Calculations on tetragonal WPt<sub>2</sub>Cu (space group P4/mmm) with HISS+SOC yield a Debye characteristic temperature from elastic data of 352.5 K.